Simulation summary

Rb2TaSBr5 (I4mm, no. 107) / CAM-B3LYP / calculated energy band gap: 5.79 eV
CmCl3 (P6_3/m, no. 176), +2.4% shear deformation between [11-20] and [1-100] / r²SCANh / calculated energy band gap: 5.31 eV